Computed values

We ran HSE06 on the N_O-F_O associate in cubic yttria (charge +1, spin 1/2, about C1 symmetry, nucleus: O with 4 Y at 2.26 to 2.35 Å, 3.02 Å from the atom with the most spin) and found that its p-orbital spin population in the atom's PAW sphere is 0.027 electrons.
When the Fe_Ga-B_Ga associate in gallium(III) nitride (charge +1, spin 3, about C1 symmetry, nucleus: N with 3 Ga at 1.93 Å, 3.83 Å from the atom with the most spin) is calculated with HSE06 (remark: a state with opposed spins is lower; not HSE06's ground state), the p-orbital spin population in the atom's PAW sphere is 0.527 electrons.
We ran HSE06 on Hg on Si's site in beta-Si3N4 in P63/m (charge -3, spin 1/2, about Cs symmetry, nucleus: N with 3 Si at 1.72 to 1.77 Å, 3.09 Å from the atom with the most spin, mean of 2 alike) (remark: this charge is never the stable one) and found that its p-orbital spin population in the atom's PAW sphere is 0.009 electrons.
When the Y_Al-Cl_O associate in corundum (aluminum oxide) (charge 0, spin 1/2, about C1 symmetry, nucleus: O with 3 Al at 1.83 to 1.97 Å and 1 Y at 2.35 Å, 2.35 Å from the atom with the most spin) is calculated with HSE06 (remark: this charge is never the stable one), the p-orbital spin population in the atom's PAW sphere is 0.006 electrons.